At the DFT (PBEsol) level, a substitutional Rh impurity at the Ge site in indium germanate (In2Ge2O7) [Fd-3m, No. 227] (1 in 8) shows a calculated HOMO-LUMO energy gap ΔEHL of 0.000 eV.
According to DFT (r2SCAN), a substitutional vanadium impurity at the Sn site in strontium calcium tin oxide (SrCaSn2O6) [Pmn2_1, No. 31] (1 in 8) has a calculated HOMO-LUMO energy gap ΔEHL of 0.834 eV.